DFT results

SrMoAsO2 [P4/mmm, No. 123] by DFT-PBEsol => formation energy per atom -1.48 eV atom⁻¹
InGeTe3 [P-31m, No. 162], biaxially strained by +1% in the (0001) plane, cell otherwise fixed by r²SCAN+rVV10 => ⟨dNN⟩ 2.641 Å, shortest Te nearest-neighbour distance 2.588 Å, maximum distance from Te to its first-shell neighbors 2.588 Å
LiH3N3C3O3Cl [R3m, No. 160] by DFT-r2SCAN => formation energy per atom -0.93 eV atom⁻¹
Mg4Sc5Ni [P4/mmm], +1% uniaxial strain along [001] by DFT-HSE06 => mean atomic volume 22.0 Å³/atom
Sn4Cd2S3Te3 [P3m1] by DFT-HSE06 (remark: doubtful: it includes the strain energy of another functional's geometry) => formation energy per atom -0.33 eV atom⁻¹
LaZr7Si8 [Cm] by DFT-PBEsol => mean atomic volume 18.2 Å³/atom
metallic rhodium [Fm-3m, No. 225] by HISS => D(E) averaged from about 0.2 eV below to about 0.2 eV above EF 0.732 states/eV per atom, mean carrier speed at the Fermi energy 9.010 10⁵ m/s
BaBiCuS3 [Cmcm] by DFT-PBEsol => formation energy per atom -0.99 eV atom⁻¹